Calculated properties

Ti$_{3}$Cu$_{2}$ (No. 139), interstitial N atom by revTPSS => binding energy of an extra nitrogen atom to the host lattice 3.82 eV, V(host + one N atom) − V(host) 5.5 Å³, N-induced change in net cell magnetic moment (one atom added) 0.00 μB
Nd$_{2}$ZnSi$_{3}$ (No. 44), interstitial N atom by r2SCAN meta-GGA (remark: 4f moments left out) => binding energy of an extra nitrogen atom to the host lattice -0.20 eV, V(host + one N atom) − V(host) 7.2 Å³, N-induced change in net cell magnetic moment (one atom added) 0.00 μB
Co$_{4}$Ni$_{15}$Ge (No. 123), interstitial N atom by r2SCAN meta-GGA => binding energy of an extra nitrogen atom to the host lattice -0.91 eV, V(host + one N atom) − V(host) 6.9 Å³, N-induced change in net cell magnetic moment (one atom added) -2.06 μB
Sc$_{2}$SnSb (No. 63), interstitial N atom by r2SCAN meta-GGA => binding energy of an extra nitrogen atom to the host lattice 0.64 eV, V(host + one N atom) − V(host) 9.4 Å³, N-induced change in net cell magnetic moment (one atom added) 0.00 μB
alpha-Ta$_{3}$Ge, interstitial N atom by r2SCAN meta-GGA (remark: for that concentration alone) => binding energy of an extra nitrogen atom to the host lattice 1.23 eV
TaV$_{3}$C (No. 62), interstitial N atom by DFT (PBEsol) => binding energy of an extra nitrogen atom to the host lattice 2.61 eV, V(host + one N atom) − V(host) 5.0 Å³, N-induced change in net cell magnetic moment (one atom added) 0.00 μB
Sc$_{6}$IrO$_{12}$ (No. 148), interstitial N atom by r2SCAN meta-GGA => binding energy of an extra nitrogen atom to the host lattice -3.22 eV, V(host + one N atom) − V(host) 11.3 Å³, N-induced change in net cell magnetic moment (one atom added) 1 μB
Hg$_{2}$CdTe$_{2}$S (No. 36), interstitial N atom by r2SCAN+rVV10 (remark: may include the filling of a band) => binding energy of an extra nitrogen atom to the host lattice -3.04 eV
IrO3 (R-3c), interstitial N by r2SCAN meta-GGA (remark: with the framework broken) => binding energy of an extra nitrogen atom to the host lattice -0.55 eV
CrAl$_{7}$ (No. 225), interstitial N atom by r2SCAN meta-GGA => binding energy of an extra nitrogen atom to the host lattice 0.71 eV, V(host + one N atom) − V(host) 11.1 Å³, N-induced change in net cell magnetic moment (one atom added) -0.67 μB
Hf8N5 (P-4m2), interstitial N by r2SCAN meta-GGA => binding energy of an extra nitrogen atom to the host lattice 3.47 eV, V(host + one N atom) − V(host) 0.5 Å³, N-induced change in net cell magnetic moment (one atom added) 0.00 μB
SrAl$_{4}$ (No. 139), interstitial N atom by r2SCAN meta-GGA (remark: in a cell of 15 atoms) => binding energy of an extra nitrogen atom to the host lattice 1.24 eV, V(host + one N atom) − V(host) 13.3 Å³
Mg4Cu (I4/m), interstitial N by r2SCAN meta-GGA => binding energy of an extra nitrogen atom to the host lattice 1.46 eV, V(host + one N atom) − V(host) -4.2 Å³, N-induced change in net cell magnetic moment (one atom added) 0.00 μB
La8Ge5Bi (I-4), interstitial N by r2SCAN meta-GGA => binding energy of an extra nitrogen atom to the host lattice 1.29 eV, V(host + one N atom) − V(host) 10.0 Å³, N-induced change in net cell magnetic moment (one atom added) 1.67 μB
TaNb$_{2}$B$_{4}$ (No. 71), interstitial N atom by r2SCAN meta-GGA => binding energy of an extra nitrogen atom to the host lattice -1.53 eV, V(host + one N atom) − V(host) 8.0 Å³, N-induced change in net cell magnetic moment (one atom added) 0.00 μB
CrB-type ScSi (No. 63), interstitial N atom by r2SCAN meta-GGA => binding energy of an extra nitrogen atom to the host lattice 0.91 eV, V(host + one N atom) − V(host) 4.2 Å³, N-induced change in net cell magnetic moment (one atom added) 0.00 μB